Calculated properties

Fe₃GaNi₄ (Fmmm) | MACE-MPA-0 (machine-learned potential) | mean atomic volume 11.7 Å^3/atom
Hf4NiGe (I422) | DFT (PBEsol) | DOS near E_F (about ±0.2 eV) 1.153 states/eV per atom | arithmetic mean of the Voigt and Reuss shear moduli 33.11 GPa | VRH Young's modulus 91.96 GPa | elastic constant C11 190.3 GPa | elastic constant C12 114.3 GPa | elastic constant C13 125.8 GPa
Cl₆MgV₂ (C2/m) | r2SCAN meta-GGA (remark: not the ground state) | highest spin magnetic moment among all atomic sites 2.621 μ_B
BiCuSr (P6₃/mmc) | HSE06 hybrid DFT | computed E_g 0.19 eV